{"formula": "aqueous conversion of [Zn(C6H18N4)(H2O)2]²⁺ (distorted octahedral, singlet, ligand bound by 4 amine N) to [Zn(C6H18N4)(H2O)]²⁺ (trigonal bipyramidal, singlet, ligand bound by 4 amine N)", "case": "balanced by liquid water; ligand, in any protonation state: triethylenetetramine", "xc": "LC-ωPBE-D3(BJ)/SMD//B3LYP-D4 with no outer waters", "remark": "not checked against measurements", "ΔG° at 25 °C [kJ/mol]": -14.3}
{"formula": "aqueous conversion of [Ba(C5H7O2)(H2O)7]⁺ (distorted capped square antiprismatic, singlet, ligand bound by 2 carbonyl O) to [Ba(C5H7O2)(H2O)6]⁺ (dodecahedral, singlet, ligand bound by 2 carbonyl O)", "case": "balanced by liquid water; ligand, in any protonation state: acetylacetonate", "xc": "r2SCAN-D4/SMD//B3LYP-D4 with no outer waters", "remark": "not checked against measurements", "ΔG° at 25 °C [kJ/mol]": -4.2}
{"formula": "aqueous conversion of [WO2(C7H4O3)(OH)(H2O)]⁻ (distorted octahedral, singlet, ligand bound by 1 carboxyl O and 1 phenolic O) to [WO2(C7H4O3)(OH)]⁻ (trigonal bipyramidal, singlet, ligand bound by 1 carboxyl O and 1 phenolic O)", "case": "balanced by liquid water; ligand, in any protonation state: salicylate", "xc": "ωB97M-V/SMD//B3LYP-D4 with no outer waters", "remark": "not checked against measurements", "ΔG° at 25 °C [kJ/mol]": 1.8}
{"formula": "the aqueous conversion of [Mn(NO3)2(H2O)4] (pentagonal bipyramidal, sextet, ligand bound by 3 O) to [Mn(NO3)2(H2O)3] (octahedral, sextet, ligand bound by 3 O)", "case": "balanced by liquid water; ligand, in any protonation state: nitrate", "xc": "ωB97M-V/SMD//B3LYP-D4 with 12 explicit outer waters and a learned potential's vibrations", "remark": "not checked against measurements; unsure by about 10 kJ/mol", "ΔG° at 25 °C [kJ/mol]": 11.0}